1. ordered Ta5Ge2.5Si0.5 in I422: WC (remark: doubtful: it includes the strain energy of another functional's geometry) ΔHf -0.44 eV atom⁻¹
2. Sc8Sn2Se3S3 in C2/m: DFT (LDA) (remark: doubtful: it includes the strain energy of another functional's geometry) ΔHf -1.61 eV atom⁻¹
3. Bi2In2Au3 in C2/m: optB88-vdW (remark: doubtful: it includes the strain energy of another functional's geometry) ΔHf 0.03 eV atom⁻¹
4. BaIrRhSi2 in I-4m2: DFT-PBEsol ΔHf -0.86 eV atom⁻¹
5. Ta2V2C3 in C2/m: DFT-HSE06 (remark: doubtful: it includes the strain energy of another functional's geometry) ΔHf -0.75 eV atom⁻¹
6. ZrRhCuSi2 in I-4m2: DFT-r2SCAN ΔHf -0.79 eV atom⁻¹
7. Al2Rh6B in Fm-3m: DFT-r2SCAN ΔHf -0.56 eV atom⁻¹
8. PbCdK2O4 in P2/m: r2SCAN+D3(BJ) (remark: doubtful: it includes the strain energy of another functional's geometry) ΔHf -1.44 eV atom⁻¹
9. Ga4Al4Ti4Cd3Li in Fmm2: r2SCAN-L (remark: doubtful: it includes the strain energy of another functional's geometry) ΔHf -0.24 eV atom⁻¹
10. V4AgTe8 in F-43m: DFT-r2SCAN ΔHf -0.44 eV atom⁻¹
11. MoZrGe in Pnma: r2SCAN+SOC (remark: doubtful: it includes the strain energy of another functional's geometry) ΔHf -0.65 eV atom⁻¹
12. InZr2 in P63/mmc: optB88-vdW ΔHf -0.25 eV atom⁻¹
13. ordered Hf2.5Ti0.5Si2 in P4/m: SOGGA ΔHf -0.92 eV atom⁻¹
14. AlGaInP3 in Cmc21: DFT-HSE06 ΔHf -0.51 eV atom⁻¹
15. Ni3Co2RuTa2 in Amm2: DFT-HSE06 ΔHf -0.27 eV atom⁻¹
16. Ga2Al2In3P2As5 in Cm: MACE-MPA-0 (machine-learned potential) ΔHf -0.34 eV atom⁻¹
17. YbBr2 in Pbcn: DFT-HSE06 ΔHf -2.21 eV atom⁻¹
18. ordered ZnS0.6Se0.4 in Imm2: DFT-r2SCAN ΔHf -0.92 eV atom⁻¹
19. V2MoSi in P42/mmc: vdW-DF3-opt2 (remark: doubtful: it includes the strain energy of another functional's geometry) ΔHf -0.45 eV atom⁻¹
20. Y4Sn3Si5 in C2: DFT-PBEsol ΔHf -0.48 eV atom⁻¹
21. PtLi2F6 in P42/mnm: DFT-HSE06 (remark: doubtful: it includes the strain energy of another functional's geometry) ΔHf -2.25 eV atom⁻¹
22. WV2SiGe5 in P1: DFT-PBEsol ΔHf -0.22 eV atom⁻¹
23. Mg5CaP4 in P-3m1: DFT-r2SCAN ΔHf -0.96 eV atom⁻¹
24. Zn4Sr2Ba in Immm: PET-OMat-S (machine-learned potential) ΔHf -0.21 eV atom⁻¹